## bare Cu(111), surface Cu atom (bonded to 9 Cu, and to S of the adsorbate; 0.1 Å above the adsorbate-free surface's top heavy atom; one of 4 alike) beside reacted Me2S2 (split into 2 × CH3S (on Cu)), coverage 1.14 per nm²
r2SCAN ΔSCF on r2SCAN+rVV10 geometries results
remark: its lab check passed, but had no case like this; other products may be lower
Cu 2p3/2 binding energy (referenced to the Fermi level, calibrated to one measured line): 932.77 eV
Cu 2p3/2 BE shift from the substrate signal: -0.03 eV
Cu 2p3/2 CLS in the initial-state approximation, relative to the substrate peak: 0.02 eV
final-state (screening) contribution to the Cu 2p3/2 binding energy shift from the substrate line: -0.05 eV